crystal & symmetry & system & method & remark & result \\
\hline
LiCdTi2Al2Ga2 & Fmm2, No. 42 & - & r2SCAN+SOC & doubtful: it includes the strain energy of another functional's geometry & excess enthalpy over a mechanical mixture of Pmm2 CdTiAlGa and Pmm2 LiTiAlGa 2.721 meV/atom \\
Au3CuGa2 (010) & Pmmn, No. 59 & 10.7 Å film & AM05 & - & work function φ 4.28 eV \\
Sn5Ge4Si7 & Pm & - & MS2 & - & enthalpy of formation 0.18 eV per atom \\
MnFe4Ni2Ga & Amm2 & - & DFT (PBEsol) & doubtful & crystallographic density D_x 8.774 g cm⁻³; average distance from each atom to its closest neighbor 2.435 angstrom; lattice parameter a 4.046 angstrom; b lattice parameter 4.931 angstrom; unit cell dimension c 8.830 angstrom; mean Fe–neighbor distance (12 nearest neighbors) 2.497 angstrom \\